First-principles data

When Co solute in Cu at 900 K is calculated with r2SCAN, the ΔG_seg at grain boundaries is -0.098 eV, the GB segregation energy at the energetically preferred site is -0.074 eV and the solute misfit volume is 0.419 Å3.

We ran r2SCAN+rVV10 on the tetragonal Ti2N(111)/tetragonal AlInAs2(112) [zincblende (110)] interface (remark: this method failed a lab check: work of separation) and found that its W_sep is 2.38 J/m².

We ran r2SCAN+rVV10 with HSE06 band edges on orthorhombic Pb3O4(100) grown on trigonal SrZn2P2(0001) and found that its valence band offset E_v(film) − E_v(substrate) is -1.45 eV and its conduction band offset E_c(film) − E_c(substrate) is -1.16 eV.

When monoclinic Ga2O3(100) grown on trigonal Te(10-10) is calculated with r2SCAN+rVV10 with HSE06 band edges, the valence band offset E_v(film) − E_v(substrate) is -3.53 eV and the conduction band offset E_c(film) − E_c(substrate) is 0.225 eV.

We ran r2SCAN+rVV10 on the fcc Au(110)/β-ThCl4(101) interface (remark: this method failed a lab check: work of separation) and found that its W_sep is 0.472 J/m².

When Fm-3m BaF2(111) on Fd-3m Si(111), fit 3 is calculated with r2SCAN+rVV10, the minimum distance across the interface d_min is 1.72 Å.

We ran r2SCAN+rVV10 with HSE06 band edges on Pnma PtSi(011) on P42/mnm GeO2(100) (remark: this method failed a lab check: a barrier's change between two metals on one substrate) and found that its Schottky barrier height for electrons is 0.313 eV and its Schottky barrier height for holes is 3.44 eV.

We ran r2SCAN+rVV10 on the monoclinic TaTe2(20-1)/hexagonal Pt2Ge(10-10) interface and found that its W_sep is 1.37 J/m², its minimum distance across the interface d_min is 2.54 Å and its contact potential difference is -0.266 eV.

We ran r2SCAN on KCaAl2F9(111) surface (space group C2221, No. 20) (remark: perhaps lowered by a distortion) and found that its surface energy γ is 0.7 J/m².

When the tetragonal Sn(100)/rhombohedral Bi4Se3(0001) interface is calculated with r2SCAN+rVV10, the W_sep is 0.535 J/m², the minimum distance across the interface d_min is 3.25 Å and the contact potential difference is -0.256 eV.

When the tetragonal MoO2(101)/rhombohedral CaPdF6(01-12) interface is calculated with r2SCAN+rVV10, the minimum distance across the interface d_min is 1.85 Å and the potential step due to the interface dipole is -3.57 eV.

We ran r2SCAN+rVV10 with HSE06 band edges on a LaOI/BiOI van der Waals heterostructure and found that its conduction band offset E_c(top layer) − E_c(bottom layer) is 2.29 eV.